Computed values

According to r²SCAN + one-dimensional multiphonon theory with HSE06 coupling, a Rh atom occupying a Zn lattice site (RhZn) in zinc oxide (total magnetic moment 2 μB for q = +1 and 3 μB for q = 0) (remark: one vibration describes it poorly; other routes probably dominate; such values missed their lab check badly, and real capture can be far faster) has a direct nonradiative multiphonon electron capture cross section at T = 300 K, initial charge state +1 of 1.1e-19 cm².

According to PBEsol on HSE06 geometries, interstitial Au in beta-Si3N4 (space group P63/m) (charge -2, spin 1/2, about Cs symmetry, nucleus: Si with 4 N at 1.68 to 1.74 Å, 5.54 Å from the atom with the most spin) (remark: this charge is never the stable one; the isotropic part lacks core polarization) has an isotropic hyperfine interaction with the ²⁹Si nucleus of -23.9 MHz and a ²⁹Si anisotropic HFCC A_aniso (A∥ = A_iso + 2A_aniso) of -1.14 MHz.

At the rev-vdW-DF2 level, a layer of P adatoms on the Si-terminated (10-11) surface of hexagonal MoSi₂ (periodic surface cell of 1.07 square nanometres) shows a Φ at 0.9 adsorbates per nm² of 5.06 eV, an average Bader charge per adsorbate at a coverage of 0.9 nm⁻² of -0.86 e, a Φ at 3.7 adsorbates per nm² of 5.01 eV, an average Bader charge per adsorbate at a coverage of 3.7 nm⁻² of -0.83 e, a Φ at 5.6 adsorbates per nm² of 5.12 eV and an average Bader charge per adsorbate at a coverage of 5.6 nm⁻² of -0.86 e.

According to DFT (r2SCAN), an In atom (bonded to 5 O; 3.90 Å from the defect) at interstitial H (charge +1; as a hydroxyl; nearest metals Zn at 2.5 Å, In at 2.8 Å, In at 2.8 Å, Ga at 3.0 Å and In at 3.1 Å) in a-InGaZnO₄ obtained at a quenching rate of 270 K ps⁻¹ (remark: such values missed their lab check, which had only other elements; a learned potential made the glass) has a QCC C_Q for In-115 of -217 MHz and a quadrupolar asymmetry parameter η_Q of 0.31.

According to ωB97M-V//ωB97X-D3(BJ), the gas-phase dissociation BBr3(NCMe) → BBr3 + MeCN (NCMe: acetonitrile) (remark: not checked against measurements) has a bond dissociation energy (BDE) at 0 K of 0.46 eV.

At the ωB97M-V//ωB97X-D3(BJ) level, the gas-phase dissociative electron attachment e⁻ + C6F5 → C6F4 (SMILES Fc1c#cc(F)c(F)c1F) + F⁻ (parent molecule: pentafluorophenyl radical) (remark: not checked against measurements) shows a minimum energy thermochemically required for the reaction at 0 K of 0.59 eV.

According to binary-encounter-Bethe (BEB) theory on Hartree-Fock orbitals with an ωB97M-V threshold, gaseous CH3OO (name: methylperoxyl radical) (remark: not checked against measurements) has an electron-impact TICS at 100 eV of 5.36 Å², an electron-impact TICS at 200 eV of 4.63 Å², an electron-impact TICS at 500 eV of 2.90 Å² and an electron-impact TICS at 1000 eV of 1.81 Å².

According to transition-state theory on PBEsol with r²SCAN+rVV10's prefactor, a single cobalt atom on the (100) face of iridium (remark: the same calculation in r2SCAN+rVV10 missed its lab check on barriers; the prefactor is assumed, and may be tenfold off) has a per-path rate constant for adatom exchange with a surface atom at 25 °C of 4.1e-11 s⁻¹, a per-path rate constant for adatom exchange with a surface atom at 100 °C of 1.8e-06 s⁻¹, a per-path rate constant for adatom exchange with a surface atom at 250 °C of 0.35 s⁻¹ and a per-path rate constant for adatom exchange with a surface atom at 400 °C of 300 s⁻¹.

At the DFT (r2SCAN) level, V_O defect in a stack of m-HfO₂(010) sandwiched between TiN(001) electrodes, with added O at an areal density of 7.5 nm⁻² (interface #2, 6.7 Å from the electrode's outermost atomic layer, in the monoclinic phase of HfO₂, CN = 3 (Hf), 9.4×10¹³/cm²) (remark: one site in one model; includes a wider rearrangement of the stack; a lone defect's would differ; not checked against measurements) shows a formation energy at the metal gate Fermi level, chemical potential from O₂ molecules of 5.66 eV, a scavenging reaction energy, this site's O to an inner N site of the electrode with the N pushed interface-ward or into the interface, negative if favorable of 4.96 eV, a scavenging energy for moving this site's O into an existing N vacancy in the electrode (negative = favourable) of 0.47 eV and a segregation energy of this site's O to the nearer interface (negative = segregation favored) of 3.35 eV.

At the DFT (r2SCAN) level, Co migration by the vacancy mechanism in Ta2N (space group P-31m) (on Ta's site, paired with a vacancy of Ta) shows a net atomic charge of Co from Bader analysis, lowest-energy state of 0.21 e, a m_Co, lowest-energy state of 1.64 μB, a defect relaxation volume in the ground state of -8.0 Å³ and a shortest Co-N distance in the lowest-energy state of 2.04 Å.

According to r²SCAN+rVV10, antipolar orthorhombic (Pbca) Hf0.5Zr0.5O2 with Al on 6.25% of the cation sites and compensating vacancies on 1.56% of the O sites (clamped to the polar phase's (111) plane at +1% biaxial strain, in its own lowest orientation, one quasi-random Hf15Zr15Al2O63 cell) has a cell volume per cation of 33.31 Å³ and a mean in-plane stress (tensile positive) of 3.6 GPa.

According to DFT (r2SCAN), the 12 O atoms (those within 4 Å of the defect) at an O vacancy holding one H (charge +1; as H on metal; the missing O was bonded to 1 In and 3 Zn; nearest metals Zn at 1.6 Å, Zn at 2.3 Å, In at 2.3 Å, Zn at 2.9 Å and Zn at 3.6 Å) in amorphous In-Zn oxide (In:Zn = 1:2) (remark: not checked against measurements; a learned potential made the glass; includes a lasting rearrangement of the glass; without the cell's charged background, about 0.2 eV higher per unit of positive charge) has an average initial-state O 1s core-level binding energy shift relative to the same atoms in the defect-free structure of -0.08 eV.